Relaxed structures from a DFT study of Zn on Al's site at the As core of the 30° Shockley partial in AlAs (F-43m)

They can include metastable forms and reference structures, such as a clean host or a free molecule. Learned potentials proposed many of the starting structures, and made any amorphous part.

The defect in the dipole's cell (Al287As288Zn, charge -1), relaxed in r2SCAN:
576
Lattice="21.4726 -19.6914 0.9582 20.3661 19.6914 -0.876 0 0 16.0645" pbc="T T T"
As 12.513 9.422 -0.377
Al 14.851 10.231 -0.254
Al 28.759 10.267 -0.31
As 17.217 6.144 -0.206
As 24.184 6.128 -0.176
Al 26.496 6.947 -0.231
Al 19.543 6.953 -0.173
As 19.514 9.41 -0.186
As 26.461 9.395 -0.233
Al 21.836 10.224 -0.181
As 14.877 12.694 -0.228
Al 17.211 13.51 -0.153
Al 24.152 13.494 -0.175
Al 24.256 3.674 -0.12
As 21.833 12.682 -0.145
As 17.278 15.97 -0.063
As 24.177 15.956 -0.099
Al 15.234 0.417 0.037
Al 22.064 0.398 0.027
Al 19.612 16.805 -0.041
As 12.995 -0.457 0.124
Al 26.906 -2.86 0.222
Al 12.979 -2.93 0.283
As 29.342 -6.95 0.382
As 31.692 -3.596 0.37
Zn 10.747 -6.346 0.459
Al 31.671 -6.08 0.473
As 10.786 -3.929 0.472
As 8.403 -7.011 0.6
Al 6.116 -2.908 0.712
Al 34.048 -2.818 0.827
As 6.152 -0.429 0.85
Al 3.916 0.442 0.958
As 41.282 -0.423 1.065
Al 38.982 0.411 1.129
As 34.213 -0.375 1.225
As 4.236 2.888 1.208
Al 6.596 3.689 1.274
As 6.653 6.151 1.374
Al 34.545 3.753 1.476
As 34.584 6.2 1.51
As 32.237 3.021 1.634
Al 8.999 6.938 1.554
Al 11.346 10.269 1.609
As 11.439 2.823 1.664
As 13.706 6.142 1.708
Al 29.957 7.023 1.657
As 29.941 9.462 1.671
As 9.593 -0.609 1.755
Al 13.762 3.681 1.782
Al 27.725 3.687 1.828
As 20.706 6.133 1.843
As 27.665 6.145 1.77
Al 23.025 6.948 1.832
Al 16.039 6.956 1.789
As 16.022 9.416 1.767
As 22.991 9.404 1.824
Al 18.351 10.229 1.82
Al 25.308 10.22 1.78
As 25.292 12.675 1.822
As 30.08 -0.428 1.919
As 18.456 2.861 1.89
As 25.421 2.859 1.893
Al 20.775 3.676 1.902
As 18.365 12.689 1.857
Al 20.689 13.508 1.874
Al 23.066 16.8 1.935
As 23.254 -0.421 2.037
Al 11.783 0.403 2.049
Al 25.56 0.403 2.003
As 20.743 15.969 1.96
As 16.303 -0.417 2.099
Al 18.603 0.406 2.053
As 18.76 -16.817 2.208
Al 21.075 -15.986 2.17
As 21.143 -13.526 2.246
Al 21.135 -6.149 2.25
As 21.078 -3.692 2.179
Al 16.425 -2.879 2.209
Al 23.394 -2.876 2.182
Al 16.524 -12.685 2.307
Al 23.465 -12.707 2.255
As 16.528 -10.232 2.331
As 23.491 -10.245 2.282
Al 18.839 -9.42 2.286
Al 25.817 -9.43 2.325
As 18.821 -6.963 2.267
As 25.812 -6.969 2.296
As 14.135 -3.712 2.302
As 28.098 -3.687 2.271
Al 30.421 -2.828 2.306
Al 32.213 0.671 2.302
Al 14.151 -6.179 2.358
Al 28.139 -6.145 2.366
Al 9.585 -3.026 2.366
As 30.495 -10.274 2.468
Al 11.897 -9.417 2.473
As 11.875 -6.998 2.496
As 32.84 -6.944 2.513
Al 7.244 -6.221 2.588
Al 35.185 -6.157 2.728
As 7.266 -3.761 2.667
Al 7.506 0.416 2.733
As 35.242 -3.697 2.815
Al 37.596 -2.885 2.91
As 2.845 -0.424 2.975
Al 0.555 0.418 3.033
As 37.82 -0.431 3.114
Al 35.518 0.375 3.215
As 7.817 2.829 3.267
As 35.665 2.856 3.443
Al 33.434 6.997 3.543
Al 10.187 3.593 3.605
As 10.181 6.079 3.591
As 12.512 9.419 3.64
Al 31.144 3.828 3.675
As 31.102 6.258 3.661
Al 12.51 6.942 3.693
Al 28.786 10.254 3.692
As 14.942 2.856 3.83
As 28.888 2.86 3.825
As 17.211 6.133 3.812
As 24.193 6.137 3.838
Al 19.538 6.948 3.844
Al 26.506 6.963 3.78
As 19.515 9.408 3.83
As 26.474 9.418 3.779
Al 14.848 10.235 3.763
Al 21.838 10.226 3.835
As 14.868 12.7 3.791
Al 24.163 13.507 3.84
As 21.948 2.858 3.919
Al 17.274 3.674 3.881
Al 24.257 3.68 3.893
As 21.843 12.688 3.872
Al 17.203 13.511 3.867
As 24.223 15.974 3.915
As 26.688 -0.42 4.045
Al 22.092 0.403 4.034
Al 28.993 0.384 3.963
As 17.26 15.971 3.962
Al 19.593 16.803 3.979
As 19.794 -0.42 4.053
Al 15.078 0.404 4.073
As 22.223 -16.811 4.172
Al 17.6 -15.993 4.23
Al 24.553 -15.982 4.181
As 17.607 -3.697 4.212
As 24.574 -3.696 4.213
Al 19.91 -2.876 4.179
Al 26.896 -2.867 4.246
As 12.744 -0.432 4.186
As 17.668 -13.529 4.299
As 24.627 -13.522 4.266
Al 19.981 -12.705 4.262
Al 26.96 -12.706 4.331
As 20.001 -10.244 4.29
As 26.996 -10.24 4.346
Al 22.32 -9.426 4.287
As 15.361 -6.974 4.342
As 22.307 -6.967 4.266
Al 17.661 -6.155 4.28
Al 24.63 -6.153 4.29
Al 12.951 -2.893 4.292
As 13.07 -10.26 4.442
Al 15.371 -9.426 4.353
As 29.345 -6.945 4.398
As 31.707 -3.587 4.381
Al 29.331 -9.421 4.451
Al 10.708 -6.164 4.47
Al 31.675 -6.075 4.487
As 10.641 -3.663 4.494
As 8.397 -6.987 4.602
Al 6.186 -2.905 4.713
Al 34.086 -2.849 4.829
As 6.44 -0.433 4.814
Al 4.101 0.411 4.943
Al 32.283 0.668 4.891
As 41.216 -0.424 5.094
Al 38.92 0.413 5.165
As 4.267 2.871 5.214
As 34.423 -0.443 5.259
Al 6.615 3.678 5.272
As 6.663 6.143 5.378
Al 34.57 3.753 5.478
As 34.596 6.198 5.531
Al 9.004 6.938 5.563
Al 11.346 10.27 5.624
As 11.394 2.788 5.704
As 32.281 2.998 5.654
As 13.693 6.12 5.728
Al 29.952 7.022 5.686
As 29.937 9.464 5.695
Al 13.738 3.653 5.808
Al 27.715 3.69 5.817
As 27.66 6.149 5.783
Al 16.03 6.944 5.805
Al 23.028 6.947 5.846
As 16.018 9.407 5.78
As 22.994 9.404 5.839
Al 18.349 10.224 5.835
Al 25.311 10.215 5.798
As 25.296 12.67 5.837
As 18.462 2.861 5.904
As 25.413 2.861 5.906
Al 20.78 3.676 5.917
As 20.71 6.133 5.858
As 18.365 12.685 5.87
Al 20.69 13.508 5.886
Al 23.07 16.807 5.936
As 30.277 -0.362 5.961
Al 18.619 0.406 6.036
Al 25.528 0.404 6.034
As 20.748 15.97 5.965
As 16.323 -0.424 6.052
As 23.231 -0.424 6.065
As 18.746 -16.816 6.225
Al 21.064 -15.985 6.187
As 21.076 -3.693 6.203
Al 16.433 -2.882 6.207
Al 23.391 -2.877 6.202
As 21.139 -13.524 6.263
Al 16.533 -12.687 6.324
Al 23.461 -12.699 6.272
As 23.492 -10.238 6.298
Al 18.845 -9.421 6.305
Al 25.82 -9.422 6.344
As 18.826 -6.964 6.291
As 25.821 -6.959 6.312
Al 14.183 -6.178 6.346
Al 21.139 -6.15 6.271
As 14.138 -3.718 6.283
As 28.123 -3.666 6.283
Al 30.451 -2.792 6.318
Al 11.655 0.384 6.269
As 16.535 -10.233 6.353
Al 11.899 -9.454 6.446
As 11.881 -7.009 6.447
Al 28.151 -6.13 6.381
As 30.497 -10.275 6.482
As 32.837 -6.943 6.53
Al 7.244 -6.221 6.634
Al 9.543 -3.02 6.625
As 7.233 -3.772 6.722
Al 35.18 -6.156 6.755
As 35.228 -3.695 6.858
Al 37.581 -2.878 6.938
As 2.874 -0.415 6.919
Al 0.576 0.419 7.001
Al 7.371 0.436 6.957
As 37.771 -0.421 7.174
As 9.541 -0.611 7.256
Al 35.469 0.432 7.304
As 7.78 2.859 7.303
As 35.666 2.889 7.473
Al 10.166 3.608 7.636
As 10.173 6.089 7.609
Al 33.429 7.004 7.554
Al 31.123 3.763 7.667
As 31.112 6.213 7.669
Al 12.507 6.944 7.71
As 12.512 9.42 7.655
Al 28.775 10.238 7.72
As 14.964 2.858 7.843
As 28.855 2.886 7.831
As 17.217 6.141 7.827
Al 26.501 6.949 7.801
As 19.514 9.41 7.846
As 26.468 9.405 7.799
Al 14.85 10.23 7.778
As 14.876 12.694 7.804
Al 29.028 0.437 7.914
As 21.946 2.856 7.938
Al 17.284 3.685 7.893
Al 24.258 3.677 7.913
As 24.188 6.133 7.857
Al 19.543 6.952 7.859
Al 21.837 10.224 7.851
As 21.836 12.683 7.887
Al 17.209 13.51 7.88
Al 24.154 13.497 7.857
As 24.174 15.958 7.933
As 26.727 -0.41 8.032
As 17.277 15.97 7.969
Al 19.611 16.805 7.991
As 19.757 -0.417 8.078
Al 15.235 0.412 8.069
Al 22.066 0.4 8.059
As 22.229 -16.811 8.178
Al 24.561 -15.985 8.184
As 17.588 -3.691 8.231
As 24.584 -3.689 8.227
Al 19.897 -2.873 8.197
As 12.991 -0.464 8.157
Al 17.608 -15.988 8.255
As 17.673 -13.526 8.319
As 24.63 -13.524 8.273
Al 19.985 -12.704 8.281
Al 26.965 -12.716 8.34
As 20.007 -10.244 8.308
Al 22.325 -9.425 8.305
As 22.316 -6.965 8.283
Al 17.65 -6.151 8.295
Al 24.637 -6.148 8.306
Al 13.014 -2.932 8.312
Al 26.908 -2.859 8.255
As 26.996 -10.248 8.361
Al 15.364 -9.425 8.369
As 15.34 -6.968 8.36
As 29.342 -6.95 8.415
As 31.692 -3.596 8.402
As 13.051 -10.234 8.457
Al 29.329 -9.426 8.466
Al 10.749 -6.314 8.497
Al 31.671 -6.08 8.506
As 10.776 -3.899 8.503
As 8.401 -7.011 8.627
Al 6.11 -2.905 8.743
Al 34.048 -2.818 8.859
As 6.154 -0.429 8.883
Al 3.915 0.442 8.99
As 41.282 -0.422 9.097
Al 38.982 0.41 9.162
As 4.237 2.887 9.24
As 34.213 -0.376 9.258
Al 6.598 3.686 9.306
As 6.654 6.149 9.406
Al 34.546 3.748 9.508
As 34.588 6.194 9.542
Al 8.999 6.937 9.586
Al 11.346 10.268 9.641
As 11.439 2.817 9.697
As 32.238 3.021 9.667
As 13.706 6.139 9.74
Al 29.958 7.014 9.692
As 29.94 9.458 9.712
As 9.598 -0.62 9.789
Al 13.762 3.678 9.816
As 27.665 6.146 9.803
Al 16.038 6.954 9.822
As 16.021 9.415 9.798
Al 25.313 10.22 9.818
As 25.301 12.676 9.848
As 18.457 2.861 9.923
As 25.421 2.86 9.925
Al 20.776 3.677 9.935
Al 27.725 3.686 9.86
As 20.708 6.134 9.875
Al 23.027 6.949 9.865
As 22.995 9.406 9.855
Al 18.351 10.229 9.852
As 18.364 12.689 9.888
Al 20.688 13.509 9.905
As 30.08 -0.428 9.951
Al 25.561 0.404 10.035
As 20.742 15.97 9.992
Al 23.065 16.802 9.97
As 16.302 -0.417 10.133
As 23.255 -0.421 10.069
Al 11.786 0.399 10.088
Al 18.604 0.407 10.085
As 18.761 -16.818 10.241
Al 21.075 -15.987 10.202
As 21.079 -3.691 10.212
Al 16.433 -2.877 10.243
Al 23.395 -2.875 10.215
As 21.144 -13.526 10.28
Al 16.527 -12.69 10.339
Al 23.466 -12.707 10.288
As 23.491 -10.246 10.315
Al 18.844 -9.422 10.317
As 18.827 -6.964 10.298
As 25.812 -6.969 10.329
Al 21.14 -6.149 10.281
As 14.137 -3.709 10.342
As 28.098 -3.688 10.303
Al 30.421 -2.828 10.339
Al 32.213 0.67 10.335
As 16.533 -10.236 10.363
Al 25.818 -9.429 10.358
Al 14.18 -6.172 10.383
Al 28.14 -6.145 10.399
Al 9.571 -3.023 10.438
As 30.495 -10.275 10.5
Al 11.9 -9.45 10.498
As 11.88 -7.004 10.524
As 32.839 -6.944 10.545
Al 7.249 -6.21 10.655
As 7.256 -3.756 10.703
Al 35.184 -6.157 10.761
As 35.241 -3.697 10.848
Al 7.504 0.411 10.771
Al 37.596 -2.885 10.943
As 2.845 -0.423 11.007
As 37.82 -0.431 11.147
Al 0.554 0.419 11.065
Al 35.518 0.375 11.248
As 7.819 2.825 11.299
As 35.665 2.856 11.478
Al 10.189 3.592 11.639
As 10.181 6.078 11.623
Al 33.435 6.996 11.57
Al 31.144 3.829 11.708
As 31.103 6.259 11.697
Al 12.511 6.942 11.726
As 12.512 9.419 11.672
Al 28.787 10.255 11.742
As 17.211 6.133 11.844
Al 26.506 6.963 11.816
As 26.475 9.419 11.816
Al 14.848 10.235 11.795
As 14.868 12.7 11.823
As 14.942 2.856 11.863
As 28.889 2.86 11.857
Al 17.274 3.674 11.913
Al 24.257 3.68 11.926
As 24.193 6.137 11.871
Al 19.538 6.949 11.877
As 19.515 9.408 11.861
Al 21.838 10.226 11.868
As 21.843 12.688 11.9
Al 17.203 13.511 11.899
Al 24.164 13.507 11.872
As 24.222 15.974 11.947
Al 28.993 0.384 11.996
As 21.948 2.858 11.951
As 17.26 15.971 11.994
Al 19.593 16.803 12.012
As 19.794 -0.419 12.085
As 26.688 -0.42 12.078
Al 15.078 0.405 12.11
Al 22.092 0.403 12.066
As 22.223 -16.81 12.204
Al 24.554 -15.982 12.214
As 17.606 -3.697 12.247
As 24.574 -3.696 12.245
Al 19.91 -2.876 12.212
As 12.744 -0.431 12.224
Al 17.6 -15.993 12.263
As 17.668 -13.529 12.333
As 24.627 -13.522 12.299
Al 19.981 -12.705 12.295
As 20 -10.244 12.324
Al 22.319 -9.426 12.32
As 22.306 -6.967 12.3
Al 17.662 -6.155 12.307
Al 24.629 -6.153 12.323
Al 12.953 -2.893 12.342
Al 26.896 -2.867 12.279
Al 26.96 -12.706 12.362
As 26.996 -10.24 12.379
Al 15.372 -9.427 12.382
As 15.363 -6.974 12.371
As 29.345 -6.945 12.431
As 31.707 -3.587 12.414
As 13.072 -10.261 12.471
Al 29.331 -9.421 12.484
Al 10.71 -6.165 12.539
Al 31.675 -6.075 12.52
As 10.643 -3.664 12.541
As 8.398 -6.987 12.651
Al 6.185 -2.904 12.764
Al 34.086 -2.848 12.862
As 6.438 -0.433 12.851
Al 32.283 0.67 12.924
Al 4.1 0.411 12.976
As 41.215 -0.424 13.127
Al 38.92 0.414 13.198
As 4.267 2.871 13.247
As 34.423 -0.442 13.292
Al 6.615 3.678 13.305
As 6.663 6.144 13.409
Al 34.568 3.758 13.51
As 34.592 6.204 13.565
Al 9.004 6.938 13.595
As 11.395 2.792 13.737
As 32.28 3 13.688
Al 29.951 7.033 13.721
As 29.94 9.47 13.738
Al 11.346 10.27 13.656
Al 13.738 3.655 13.841
Al 27.715 3.691 13.849
As 13.694 6.123 13.76
As 27.661 6.149 13.816
Al 16.03 6.946 13.837
As 16.018 9.408 13.812
Al 25.308 10.216 13.836
As 18.463 2.861 13.936
As 25.413 2.86 13.938
Al 20.779 3.676 13.95
As 20.709 6.132 13.89
Al 23.027 6.947 13.879
As 22.991 9.402 13.871
Al 18.349 10.225 13.867
As 18.366 12.685 13.901
As 25.288 12.67 13.865
Al 20.691 13.508 13.917
As 30.276 -0.362 13.994
As 20.749 15.969 13.997
Al 23.072 16.805 13.971
As 16.324 -0.423 14.086
As 23.23 -0.424 14.098
Al 18.618 0.406 14.069
Al 25.528 0.404 14.066
Al 21.063 -15.984 14.22
As 21.075 -3.693 14.235
Al 16.426 -2.883 14.243
Al 23.389 -2.877 14.234
As 18.745 -16.816 14.258
As 21.139 -13.523 14.296
Al 23.46 -12.699 14.305
As 23.492 -10.238 14.331
Al 18.84 -9.419 14.337
As 18.819 -6.962 14.324
As 25.82 -6.959 14.345
Al 21.133 -6.15 14.303
As 14.136 -3.719 14.325
As 28.123 -3.666 14.316
Al 11.653 0.389 14.309
Al 16.529 -12.682 14.356
As 16.529 -10.229 14.387
Al 25.82 -9.422 14.376
Al 14.16 -6.186 14.372
Al 28.15 -6.13 14.414
Al 30.451 -2.792 14.351
As 30.497 -10.275 14.514
Al 11.899 -9.424 14.472
As 11.885 -7.005 14.475
As 32.837 -6.942 14.562
Al 7.243 -6.232 14.704
Al 9.559 -3.023 14.697
Al 35.18 -6.155 14.787
As 7.242 -3.776 14.758
As 35.228 -3.695 14.89
Al 37.581 -2.878 14.971
As 2.873 -0.416 14.951
Al 0.576 0.419 15.033
Al 7.371 0.441 14.994
As 37.77 -0.419 15.206
As 9.538 -0.601 15.288
Al 35.469 0.436 15.336
As 7.778 2.865 15.337
As 35.665 2.893 15.506
As 10.173 6.091 15.641
Al 33.424 7.021 15.588
Al 10.165 3.61 15.668
Al 31.122 3.768 15.699
As 31.112 6.216 15.701
Al 12.507 6.946 15.742
Al 29.028 0.438 15.946
As 14.967 2.863 15.875
As 28.855 2.886 15.863
Al 17.285 3.688 15.925
As 21.944 2.854 15.97
As 19.756 -0.418 16.11
As 26.727 -0.411 16.064
As 22.229 -16.811 16.21
Al 24.561 -15.985 16.217
Al 19.893 -2.875 16.229
Al 17.607 -15.985 16.287
As 24.63 -13.524 16.305
Al 19.983 -12.702 16.314
As 20.003 -10.242 16.34
Al 22.322 -9.424 16.337
As 22.311 -6.965 16.315
Al 17.636 -6.152 16.329
Al 24.633 -6.148 16.338
As 17.586 -3.692 16.264
As 24.583 -3.69 16.259
As 17.67 -13.523 16.351
Al 26.965 -12.716 16.372
As 26.996 -10.248 16.392
Al 15.351 -9.415 16.402
As 15.327 -6.961 16.394
As 13.04 -10.222 16.491
Al 29.33 -9.426 16.498
